Calculated properties

| crystal | symmetry | system | theory | remark | result |
|---|---|---|---|---|---|
| SiCl₄ + CH₃C(O)OH → SiCl₃OC(CH₃)(O) + HCl (gas-phase protonolysis) | - | - | ωB97X-D3(BJ) | - | length of the reacting Si–Cl bond in the first reactant 2.02 Å; MBO of the reacting Si–Cl bond in reactant 1 1.25; q(Si) (Hirshfeld, reactant 1) 0.34 e; length of the hydrogen–oxygen bond that reacts in the second reactant 0.97 Å; Mayer bond order of the reacting H-O bond in the second reactant 0.95 |
| single Ti adatom at a close-packed step on the Ni(100) surface | - | - | transition-state theory on r²SCAN+rVV10 with RPBE's prefactor | this method missed its lab check on barriers | hop-over (roll-over) step-descent rate per path at 25 °C 4e-09 s⁻¹; hop-over (roll-over) step-descent rate per path at 100 °C 6.1e-05 s⁻¹; hop-over (roll-over) step-descent rate per path at 250 °C 3.7 s⁻¹; hop-over (roll-over) step-descent rate per path at 400 °C 1600 s⁻¹ |
| acid hydrolysis of the Si–H bond in SiH₃-H by aqueous H₃O⁺ | - | direct mechanism with no adduct intermediate, 3 additional explicit waters, etchant concentration 1 mol/L | LC-ωPBE-D3(BJ)/SMD//B3LYP-D4 | this method missed its lab check; the change with temperature is unreliable; probably too high, as the hydronium must stay beside the bond | base-10 logarithm of the per-bond Eyring rate in s⁻¹ at 80 °C and an etchant concentration of 1 mol L⁻¹ -8.0; base-10 logarithm of the per-bond Eyring rate in s⁻¹ at 160 °C and an etchant concentration of 1 mol L⁻¹ -5.6 |
| Co(CH₂CHCH₂)(CO)₃* + H* → Co(CO)₃* + CH₃CHCH₂* on CoSi₂(110) (Co/Si termination) | - | - | harmonic transition-state theory on optB88-vdW//rev-vdW-DF2 | the same calculation in rev-vdW-DF2 missed its lab check on barriers; the path may rise further; only an estimate, as no saddle converged | 300 °C reverse rate constant per site at unit coverages, log10(k/s⁻¹) -14.7 |
| one Si atom on free-standing graphene with a divacancy rebuilt as three pentagons and three heptagons | - | - | HSE06-D3(BJ) on r²SCAN+rVV10 geometries | r2SCAN+rVV10 missed the one such barrier measured; bonds of the sheet break open; partly strain, at r2SCAN+rVV10's lattice constant | ΔE‡ for passage through the sheet (from the landing site) 3.54 eV; relative energy ΔE at the permeation TS (vs. free atom) 0.14 eV; penetration TS energy referenced to an adatom on the defect-free sheet 0.68 eV |
| gas-phase reaction WOCl₄ + HN(CH₃)₂ → WO(N(CH₃)₂)Cl₃ + HCl | - | - | ωB97X-D3(BJ) | - | Δ‡S at 298 K and 1 bar (singlet PES, referenced to separated reactants) -172.9 J/(mol K); vibrational zero-point component of Δ‡H on the singlet PES referenced to the separated reactants -8.4 kJ mol⁻¹ |
| HfZrO₄ | Pc | Sc(Hf)-W(Hf) complex, polar orthorhombic phase, Hf and Zr in alternate (001) planes, charge 0, spin 1/2, about C1 symmetry, nucleus: Sc with 7 O at 2.06 to 2.49 Å, part of the defect, 3.57 Å from the atom with the most spin | DD-PBE0 on HSE06 geometries | - | spin density integrated over the atom's Voronoi cell 0.001 electrons |
| amorphous In-Ga-Zn oxide (In:Ga:Zn = 4:1:1) | - | In atom (neighbours O at 2.14, 2.16, 2.17, 2.22, 2.26 and 2.48 Å; nearest metal Zn at 3.18 Å), defect-free, quenched sample 7 | DFT (r2SCAN) | not checked against measurements; a learned potential made the glass | initial-state In 1s binding energy relative to the average for indium in the defect-free film 0.65 eV |
| (101) face of α-cristobalite SiO₂ carrying 2.4 OTMS and 2.4 OH per nm² | - | recoil ejection of OH from the surface, 1.63 nm² cell, 0 K, initial velocity along the outward normal given to the whole OH unit, which is anchored by 1 O-Si bond and whose O sits 4.38 Å below the top atom | PBEsol on r²SCAN geometries | not checked against measurements | unrelaxed removal energy of neutral OH (all atoms fixed) 6.29 eV |
| diamond-cubic Ge | Fd-3m | interstitial Ti, at the measured lattice, charge +1, spin 3/2, about Td symmetry, nucleus: Ge with 4 Ge at 2.43 to 2.52 Å and 1 Ti at 2.57 Å, 2.57 Å from the atom with the most spin, mean of 4 alike | PBEsol on HSE06 geometries | the isotropic part lacks core polarization | isotropic component of the germanium-73 hyperfine tensor -0.50 MHz; ⁷³Ge axial hyperfine parameter b (defined by A∥ = a + 2b) -0.16 MHz |
| 2H-phase MoS₂ (P63/mmc) with 4.17% Hf-for-Mo substitution (dopant concentration 7.7×10²⁰ cm⁻³) | - | neutral dopants periodically arranged in the layered bulk, cell fixed to the undoped r2SCAN+rVV10 one, spin-orbit interaction omitted | r²SCAN on r²SCAN+rVV10 geometries | not checked against measurements; its carriers just fill a band of the ordered array, and might be free in a random alloy | doping-induced energy shift of the bottom level of the split CB edge manifold 0.010 eV; Bloch spectral weight of the lowest-lying level of the split CB edge 59 %; change in energy on doping of the second-lowest level arising from the conduction band edge splitting 0.091 eV; spectral weight of the second-lowest level formed by splitting of the conduction band edge Ec 35 % |
| wurtzite GaN | P6₃mc | Ca(Ga)-P(N) complex, minimum-energy configuration at every charge state | DFT (r2SCAN) | the pair may not be bound; not checked against measurements | acceptor ionization energy (0/-) 0.64 eV; pressure coefficient of the (0/-1) transition level relative to the valence band maximum -1 meV/GPa; linear pressure coefficient of E_CBM − ε(0/-1) 37 meV/GPa |
| tetragonal InAlP₂ | P-4m2 | W(Al) | G0W0@r²SCAN + r²SCAN relaxation energies | spin-orbit coupling matters here, and is left out; less sure for a partly filled d or f shell; not converged with the cell's size; not checked against measurements | acceptor ionization energy (0/-) 2.00 eV |
| pristine InP(110) | - | O atom (bonded to H and C; donating an H bond to O) of intact adsorbed hexafluoroacetylacetone (enol), adsorbate coverage of 0.68 per nm² | r²SCAN ΔSCF on r²SCAN+rVV10 geometries | its lab check passed, but had no case like this | EB(O 1s) (adsorbate-free surface E_vac = 0, calibrated to one experimental line) 537.22 eV |
| pristine Al(111) slab | - | loss peak (mostly the antisymmetric C-H stretch of CH3 bonded to Si) in the infrared difference spectrum (after less before, reacting groups only, field normal to the surface, 20 cm-1 line width) of the step SiMe3* → SiMe2* + Me* (earlier: SiMe3(NMe2) dissociates at its bond to NMe2), simulation cell of 1.1 nm² | r²SCAN+rVV10 | such values missed their lab check in r2SCAN+rVV10; the product may have lower forms | harmonic wavenumber 3062 cm⁻¹ |
| decomposition of SiBr₃CH₃* into SiBr₂CH₃* and Br* over Si/Ti-terminated TiSi₂(131) in the C54 phase (lattice constants ordered a < b < c) | - | - | harmonic transition-state theory on optB88-vdW//rev-vdW-DF2 | the same calculation in rev-vdW-DF2 missed its lab check on barriers | log10 of the forward rate coefficient in s⁻¹ at 200 °C 12.4; log10 of the forward rate coefficient in s⁻¹ at 300 °C 12.5; log10 of the forward rate coefficient in s⁻¹ at 400 °C 12.6; 300 °C reverse rate constant per site at unit coverages, log10(k/s⁻¹) -8.3; base-10 logarithm of the reactive sticking coefficient at 300 °C 0.0 |
| amorphous indium gallium oxide with an atomic In:Ga ratio of 1:1 | - | Ga atom (bonded to 5 O; to 4 O without the defect; 2.12 Å from the defect) at an O vacancy (charge +2; the missing O was bonded to 1 In and 2 Ga; nearest metals Ga at 1.9 Å, Ga at 2.1 Å, In at 2.4 Å, In at 3.4 Å and In at 3.6 Å) | HSE06 on r²SCAN geometries | such values missed their lab check; a learned potential made the glass | C_Q (e²qQ/h) of ⁷¹Ga -22.1 MHz |
| (Ta, N) co-substituted perovskite SrZrO₃ (1 Ta on Zr sites and 1 N on O sites per 8 formula units) | - | most stable configuration found, fully relaxed cell, P1 symmetry | r²SCAN+rVV10 | not checked against measurements | VBM O fraction 0.46; VBM N fraction 0.40; VBM Ta fraction 0.10; Zr character of the CBM 0.53; Ta character of the CBM 0.35; O character of the CBM 0.06 |
| Si₀.₅Ge₀.₅(100)-2×1 with 1 ML of Cl (one on every dimer atom) | - | C atom (in C2H5Zn; bonded to 3 H and C) of reacted ZnEt2 (split into C2H5ClZn (with Cl from the slab, on Cl) and C2H5 (on Ge)), adsorbate coverage of 0.82 per nm² | r²SCAN on r²SCAN+rVV10 geometries | one random arrangement of the alloy; other products may be lower | atoms-in-molecules (AIM) charge on C in the ground state 0.01 e; q_Bader(C) with the core hole (hole charge included) -1.11 e; Bader electron gain ΔN of the adsorbate in response to core ionization (overestimates the transferred charge) 0.15 |
| freestanding (112)-oriented tetragonal ZrO₂ (P42/nmc) thin film with a thickness of 8 cation layers | - | (a, b, c) = (3.6, 3.6, 5.2) Å for indexing, 2:1 F-for-O exchange on both faces, 1 O replaced per face per 37 Å² cell | HSE06 on r²SCAN+rVV10 geometries | not checked against measurements; the bare film is only metastable; it may have no barrier to the lower form; only metastable | oxygen-to-fluorine substitution energy of the bare film per O replaced by 2 F (reactant HF, byproduct H₂O, negative if favorable) -3.028 eV; ionisation potential shift relative to the clean slab (measured from the bulk valence band maximum, averaged over the two faces) 1.81 eV |
| pristine Mo(110) slab | - | band of the bend of CH bonded to two C, Mo and Pt (mixed with the rock of CH3 bonded to C; bend of CH bonded to two C and three Mo; one mode per cell) at the reacting site after the step Pt(MeCp)Me3 → Pt(MeCp)Me2* + Me*, simulation cell of 1.1 nm² | rev-vdW-DF2 | such values missed their lab check in r2SCAN+rVV10; other bonds also changed, which the equation doesn't show; the product may have lower forms | harmonic wavenumber 1011 cm⁻¹ |
| Al vacancy near the interface of SiO₂ on the polar faces of Al₀.₂₅Ga₀.₇₅N | - | distance into Al₀.₂₅Ga₀.₇₅N from interface 1 of 3.1 Å, interface 1 being the metal-polar (0001) face of Al₀.₂₅Ga₀.₇₅N against SiO₂, neighbours 4 N | hybrid DFT (HSE06) | one site in one model; includes a wider rearrangement of the stack; not converged with the cell's size; this method missed its lab check; includes rebonding | optical (vertical) defect level for charge -2 → -3, referenced to the valence band edge of Al₀.₂₅Ga₀.₇₅N 3.16 eV; reorganization energy in the final charge state, q = -2 → -3 1.02 eV; optical (vertical) defect level for charge -3 → -2, referenced to the valence band edge of Al₀.₂₅Ga₀.₇₅N 1.19 eV; reorganization energy in the final charge state, q = -3 → -2 0.95 eV; mass-weighted distortion ΔQ (-2/-3) 13.0 amu^½ Å |
| (2×2) reconstruction of clean InAs(111)B | - | reaction Sb(CH3)3(g) → Sb(CH3)2* + CH3* (dissociative adsorption) at two atoms of one trimer (bare As and bare As), surface supercell of 1.92 nm² | RPBE//r²SCAN+rVV10 | r2SCAN+rVV10 missed its lab check on barriers | activation barrier from the adsorbed state 2.51 eV; ETS relative to separated reactants 2.76 eV; overall barrier height, largest energy difference between any state and a later, higher one 2.76 eV |
| Co_Mo + H adatom pair in a suspended 2H-MoS₂ monolayer | - | - | hybrid DFT (HSE06) | such sites, shapes and spins missed their lab check | total spin magnetisation (q = +2) 0.0 μB; nearest-neighbour Co–S distance in charge state +2 2.19 Å; q_Bader(Co), charge state +2 0.54 e; nearest-neighbour H–S distance in charge state +2 1.35 Å; height of the H atom above the outermost atomic plane (q = +2) 1.18 Å; q_Bader(H), charge state +2 0.05 e |